Simulation summary

formula  system  method  remark  diffusion barrier [eV]
one chlorine atom introduced into the amorphous Ru$_{72}$B$_{28}$ structure  in one cell, at the highest saddle of the easiest endless path, with nearby atoms B 1.82, Ru 2.24, Ru 2.25, Ru 2.30, Ru 2.51, Ru 2.76, Ru 2.79, Ru 2.87 Å away, without zero-point energy  PBEsol on rescaled r²SCAN geometries  not checked against measurements; a most stable site has a host atom moved to another place, and a lower one may have been missed; for H in metallic glasses such barriers are mostly above the measured ones; a learned potential made the glass  2.17
one carbon atom introduced into the amorphous W$_2$N structure  in one cell, at the highest saddle of the easiest endless path, with nearby atoms W 1.97, W 2.05, W 2.13, W 2.13, W 2.13 Å away, without zero-point energy  RPBE on rescaled r²SCAN geometries  not checked against measurements; the glass itself settled at a site, which makes this unsure; a most stable site has a host atom moved to another place, and a lower one may have been missed; for H in metallic glasses such barriers are mostly above the measured ones; a learned potential made the glass  2.90